{"formula": "intermetallic VPdAu2", "sg": "P2_1/m, No. 11", "xc": "r²SCAN", "states at the Fermi level per eV per atom of its element (V 3d)": 1.13, "states at the Fermi level per eV per atom of its element (Pd 4d)": 0.26, "states at the Fermi level per eV per atom of its element (Au 5d)": 0.091}
{"formula": "intermetallic Ba2Mg3Pd2", "sg": "C2/m, No. 12", "xc": "r²SCAN", "states at the Fermi level per eV per atom of its element (Ba 5d)": 0.84, "states at the Fermi level per eV per atom of its element (Pd 4d)": 0.11}
{"formula": "YNi3ZnB (yttrium nickel zinc boride)", "sg": "P6/mmm, No. 191", "xc": "r²SCAN", "states at the Fermi level per eV per atom of its element (Y 4d)": 0.52, "states at the Fermi level per eV per atom of its element (Ni 3d)": 0.34, "states at the Fermi level per eV per atom of its element (Zn 3d)": 0.010, "states at the Fermi level per eV per atom of its element (B 2p)": 0.26}
{"formula": "GaCrRhO6 (gallium chromium rhodium oxide)", "sg": "P4_2nm, No. 102", "xc": "r²SCAN", "states at the Fermi level per eV per atom of its element (Ga 4s)": 0.007, "states at the Fermi level per eV per atom of its element (Ga 4p)": 0.022, "states at the Fermi level per eV per atom of its element (Cr 3d)": 0.68, "states at the Fermi level per eV per atom of its element (Rh 4d)": 0.58, "states at the Fermi level per eV per atom of its element (O 2p)": 0.19}